Q: What does DFT (r2SCAN) give for Sc3Co4Al (I4/mmm)?
A: The V/N is 14.4 Å3/atom.

Task: estimate the DFT (r2SCAN) result for Ba5Zn5Tl (P-6m2).
Answer: ΔEf -0.27 eV/atom

Task: estimate the DFT (r2SCAN) result for Zn4MgPm (F-43m).
Answer: V/N 18.1 Å3/atom

Q: What does DFT (r2SCAN) give for TcK2H9 (R32)?
A: The V/N is 14.3 Å3/atom.